Calculated properties

PET-OMat-S (machine-learned potential) run on Y2IrSi [Amm2], -1% uniaxial strain along [001] finished: lowest optical phonon at the zone centre (negative if imaginary) = 93.76 cm⁻¹